According to DFT-HSE06, FeHgO (C2/m) has a density of states within about 0.2 eV of the Fermi level of 0.278 states/eV per atom, a spin polarisation near the Fermi level of -25.92 % and a largest spin moment on one atom of 3.280 μB. According to DFT-r2SCAN, the (001) surface plane of IrCo<sub>6</sub>Ni<sub>5</sub> (Immm) (5.2 Å thin film) has a calculated band gap of 0.0 eV. According to DFT-r2SCAN, a Cd substitutional on Au in Au<sub>3</sub>NbTe<sub>4</sub> (P-43m) (on 1 of 12 sublattice sites) has a mean distance from the doped site to its 4 nearest neighbours of 2.797 Å and a change in volume per atom of 2.061 %. According to DFT-PBEsol, a neutral Pd-on-Sb antisite defect (4-fold site) in Ba<sub>2</sub>MgPd<sub>4</sub>Sb<sub>3</sub> (P-4m2) (30-atom supercell) has a density of states within about 0.4 eV of the Fermi level of 0.523 states/eV per atom. According to MACE-MPA-0+D3(BJ) (machine-learned potential), Sb<sub>4</sub>Te<sub>3</sub>SeBr<sub>4</sub> (P3m1) has a formation energy of -0.5 eV/atom. At the MVS level, ScSb<sub>3</sub>Se<sub>4</sub>Te<sub>2</sub> (Pm) shows a mean electron effective mass of 0.45 m_e. According to DFT-r2SCAN, a neutral Y interstitial in YB (R-3m) (28-atom cell, B-rich) has a formation energy of 5.3 eV. According to r2SCAN+SOC, TaAg<sub>4</sub> (I4/m) has a density of states within about 0.4 eV of the Fermi level of 0.669 states/eV per atom. At the DFT (LDA) level, W3Mo2S7Se3 (Cm) (remark: doubtful: it includes the strain energy of another functional's geometry) shows a formation energy of -0.9 eV/atom. At the AM05 level, alpha-Sn (Fd-3m) shows a density of states within about 0.4 eV of the Fermi level of 0.087 states/eV per atom. According to MACE-MPA-0 (machine-learned potential), a neutral S vacancy (site 3 of 3) in Ba<sub>2</sub>ThCu<sub>2</sub>S<sub>5</sub> (C2/m) (pure-element reservoirs, 30-atom supercell) has a formation energy of 3.9 eV. According to DFT-r2SCAN, the (110) surface of ScHfRuCo (P4mm) (8.9 Å film) (remark: doubtful) has a work function of 4.3 eV. At the PET-OMat-S (machine-learned potential) level, a Cr substitutional on Mn in WMn<sub>2</sub> (Fd-3m) (on 1 of 16 sublattice sites) shows a substitution energy of 0.2 eV. At the SCAN+rVV10 level, a neutral Ga vacancy (next to 8 Al and 4 Ga) in Ga<sub>5</sub>Al<sub>7</sub> (C2/m) (supercell of 36 atoms, under aluminum-rich conditions) (remark: doubtful: it includes the strain energy of another functional's geometry) shows a formation energy of 0.5 eV. According to r2SCAN-L, a neutral Sn interstitial in Sc<sub>6</sub>Sn<sub>2</sub>N (Fm-3m) (pure-element reservoirs, 36-atom supercell) (remark: doubtful: it includes the strain energy of another functional's geometry) has a formation energy of 2.6 eV. According to DFT-PBEsol, the neutral B interstitial in Mg<sub>2</sub>NiIn<sub>8</sub> (P4/mmm) (pure-element reservoirs, 33-atom supercell) has a formation energy of 1.9 eV. At the DFT-HSE06 level, BaYb2NiO5 (Immm) (remark: doubtful) shows a calculated band gap of 2.9 eV. At the r2SCAN+D3(BJ)-ATM level, a P substitutional on Se (site 5 of 5) in Ta<sub>2</sub>Pt<sub>2</sub>Se<sub>5</sub>Te<sub>3</sub> (P3m1) (on 1 of 20 sublattice sites) shows a substitution energy of 0.5 eV. According to SG4, VNi<sub>2</sub> (C2/m) has a density of states within about 0.4 eV of the Fermi level of 0.873 states/eV per atom. According to DFT-HSE06, a neutral Au vacancy (next to 2 Au and 6 Sn) in Au<sub>2</sub>InSn<sub>3</sub> (P-6m2) (36-atom supercell) has a density of states within about 0.4 eV of the Fermi level of 0.406 states/eV per atom. According to DFT-r2SCAN, PtBi<sub>2</sub> (P-3m1) has a density of states within about 0.4 eV of the Fermi level of 0.548 states/eV per atom. According to DFT-r2SCAN, Sc<sub>5</sub>Ru<sub>4</sub>Pt (P4/mmm) has a density of states within about 0.2 eV of the Fermi level of 0.550 states/eV per atom. According to DFT-HSE06, the (110) surface of ScPt2In (P4/mmm) (21.9 Å film) has a density of states within about 0.2 eV of the Fermi level of 0.289 states/eV per atom. At the DFT-r2SCAN level, HfTiAuN (Cmcm) shows a density of states within about 0.2 eV of the Fermi level of 0.295 states/eV per atom.